Calculated properties

formula; case; functional; remark; mole fraction x at the 1 Torr vapor-pressure temperature
gaseous Zn2(C9H18NO)2(Et)2 in the saturated vapor over solid Zn2(C9H18NO)2(Et)2 (C9H18NO has SMILES CC1(C)CCCC(C)(C)N1[O-]); molecular crystal, space group P-1, Z = 1 per primitive cell, ordered model of a disordered crystal; PBE0-D4//rev-vdW-DF2; "the same calculation in rev-vdW-DF2 missed its lab check on differences between like compounds; melting and decomposition are ignored; this method overstates metal-organics' vapor pressures, on average over tenfold"; 1